First-principles data

| crystal | space group | theory | remark | E_f [eV atom⁻¹] | expt. |
|---|---|---|---|---|---|
| TiGa | Cmcm | RPA@r²SCAN | - | -0.47 | - |
| CoNi3Pd2 | P3m1 | DFT (LDA) | doubtful: it includes the strain energy of another functional's geometry | 0.12 | - |
| chalcopyrite CuGaSe2 | - | DFT (r2SCAN) | - | -0.58 | formation enthalpy = -316.6 kJ/mol, or -0.8203 eV/atom |
| BaRuIn3 | Pm-3m | AM05 | - | -0.25 | - |
| Al2NP | Cm | PET-OMAD-S (machine-learned potential) | - | -0.83 | - |
| FrCdCl3 | Pm-3m | DFT (r2SCAN) | - | -1.77 | - |
| Al3BN2P2 | P-4m2 | DFT-PBEsol | - | -0.78 | - |
| YLuRu4Ge2Si2 | Amm2 | SevenNet-l3i5 (machine-learned potential) | - | -0.78 | - |
| W2TiCr3 | Amm2 | MS1 | - | 0.11 | - |
| SrScSb | P4/nmm | DFT-PBEsol | - | -0.82 | - |
| Sc3Ti3In2 | Amm2 | DFT-PBEsol | - | -0.18 | - |
| CaAlAg4 | F-43m | rSCAN | - | -0.11 | - |
| LaYZn2In2 | P-3m1 | mBEEF | doubtful: it includes the strain energy of another functional's geometry | -0.57 | - |
| Cs2LaBiTe4 | P2/m | vdW-DF-cx | - | -1.15 | - |
| L12 MnNi3 | - | DFT (r2SCAN) | - | -0.21 | - |
| Mg2SnO4 | Imma | DFT (r2SCAN) | - | -2.43 | - |
| Ba2Sb2O7 | Imma | r²SCAN+D3(BJ) | doubtful: it includes the strain energy of another functional's geometry | -2.30 | - |
| In2GaAl2N5 | I-4m2 | r²SCAN+D3(BJ)-ATM | doubtful: it includes the strain energy of another functional's geometry | -0.78 | - |
| Ti4MoIr3 | I4/mmm | DFT (r2SCAN) | - | -0.87 | - |
| Al4BAs3Sb2 | R3m | LAK | doubtful: it includes the strain energy of another functional's geometry | -0.11 | - |
| Ba2Mg3Ag | R-3m | rVV10 | doubtful: it includes the strain energy of another functional's geometry | -0.13 | - |
| Zr3O | R-3c | hybrid DFT (HSE06) | doubtful: it includes the strain energy of another functional's geometry | -1.48 | - |
| alpha-NiS | P63/mmc | PET-OMat-S (machine-learned potential) | - | -0.28 | formation enthalpy = -92.8 kJ/mol (NiAs type, 298 K) |
| Pb5Ge2Si3 | Imm2 | DFT-PBEsol | - | 0.33 | - |